{"compound": "MoSi₆W₂(001) surface", "space_group": "C222", "system": "13.3 Å film", "method": "r2SCAN meta-GGA", "work function [eV]": 4.24}
{"compound": "NiPtSi₂(010) surface", "space_group": "Pmc2₁", "system": "11.5 Å film", "method": "DFT-LDA", "work function [eV]": 4.97}